According to HSE06, HfZrPtTe6 (P3m1) has an average DOS within approximately ±0.2 eV of the Fermi level of 0.153 states/eV per atom. At the PBEsol level, Bi3SbS3 (P2_1/m) (ε_biax = +2% in the (100) plane, all other strains zero) shows a CBM effective mass of 0.11 m_0.